DFT results

| Formula | Space group | Method | Result |
|---|---|---|---|
| ordered LaSe1.75S0.25 | #1 | r2SCAN+rVV10 | DOS-weighted average of E − E_VBM over occupied S 3p states -2.75 eV |
| PuCu2Ra2Se5 | #12 | r2SCAN+rVV10 | DOS-weighted average of E − E_VBM over occupied Se 4p states -2.68 eV |
| ordered K0.5Li0.5SnCl3 | #1 | r2SCAN+rVV10 | DOS-weighted average of E − E_VBM over occupied Cl 3p states -2.31 eV |
| Sn3Rb6Cl14 | #143 | r2SCAN+rVV10 | DOS-weighted average of E − E_VBM over occupied Cl 3p states -2.42 eV |
| In2K4S5 | #2 | r2SCAN+rVV10 | DOS-weighted average of E − E_VBM over occupied S 3p states -1.30 eV |
| UPt3Rb2Se6 | #69 | r2SCAN+rVV10 | DOS-weighted average of E − E_VBM over occupied U 5f states -0.76 eV; electron occupation of the 4p subshell per selenium atom 4.5; DOS-weighted average of E − E_VBM over occupied Se 4p states -3.29 eV |
| CuK2P3S9 | #14 | r2SCAN+rVV10 | DOS-weighted average of E − E_VBM over occupied S 3p states -3.11 eV |
| Hg2PbCs3Cl9 | #164 | r2SCAN+rVV10 | DOS-weighted average of E − E_VBM over occupied Hg 5d states -6.20 eV; electron occupation of the 3p subshell per chlorine atom 5.6; DOS-weighted average of E − E_VBM over occupied Cl 3p states -2.44 eV |
| Mn2CuTlCl6 | #15 | r2SCAN+U+rVV10 | DOS-weighted average of E − E_VBM over occupied Mn 3d states -4.26 eV; electron occupation of the 3p subshell per chlorine atom 5.6; DOS-weighted average of E − E_VBM over occupied Cl 3p states -3.91 eV |
| CaRbGeBr5 | #15 | r2SCAN+rVV10 | DOS-weighted average of E − E_VBM over occupied Br 4p states -1.95 eV |
| LaBaLiSe3 | #63 | r2SCAN+rVV10 | DOS-weighted average of E − E_VBM over occupied Se 4p states -1.28 eV |
| PaPtKSe3 | #63 | r2SCAN+rVV10 | DOS-weighted average of E − E_VBM over occupied Pa 5f states -1.69 eV; electron occupation of the 4p subshell per selenium atom 4.4; DOS-weighted average of E − E_VBM over occupied Se 4p states -3.54 eV |
| Cs3BiBr6 | P42/m | r2SCAN+rVV10 | DOS-weighted average of E − E_VBM over occupied Br 4p states -1.15 eV |
| YRbSeS | #186 | r2SCAN+rVV10 | DOS-weighted average of E − E_VBM over occupied S 3p states -1.74 eV |
| TlNaRb2Br4 | #10 | r2SCAN+rVV10 | DOS-weighted average of E − E_VBM over occupied Br 4p states -1.49 eV |
| SnCrS3 | #148 | r2SCAN+rVV10 | DOS-weighted average of E − E_VBM over occupied S 3p states -3.25 eV |
| IrSbSe4 | #12 | r2SCAN+rVV10 | DOS-weighted average of E − E_VBM over occupied Se 4p states -3.19 eV |
| VKP2S7 | #5 | r2SCAN | DOS-weighted average of E − E_VBM over occupied S 3p states -3.02 eV |
| CeLiCs2I6 | #225 | r2SCAN+U | DOS-weighted average of E − E_VBM over occupied I 5p states -1.59 eV |
| ScCoKCl6 | #5 | r2SCAN+U+rVV10 | DOS-weighted average of E − E_VBM over occupied Cl 3p states -1.69 eV |
| VPbK2Cl6 | #2 | r2SCAN+U+rVV10 | DOS-weighted average of E − E_VBM over occupied V 3d states -0.88 eV; electron occupation of the 3p subshell per chlorine atom 5.6; DOS-weighted average of E − E_VBM over occupied Cl 3p states -3.37 eV |
| Pb3Br5Cl | #12 | r2SCAN+rVV10 | DOS-weighted average of E − E_VBM over occupied Cl 3p states -2.17 eV |
| ordered InAs0.25P0.75 | #38 | r2SCAN+rVV10 | DOS-weighted average of E − E_VBM over occupied As 4p states -2.41 eV; electron occupation of the 3p subshell per phosphorus atom 3.8; DOS-weighted average of E − E_VBM over occupied P 3p states -2.69 eV |
| chalcopyrite SnMgSb2 | - | r2SCAN+rVV10 | DOS-weighted average of E − E_VBM over occupied Sb 5p states -2.06 eV |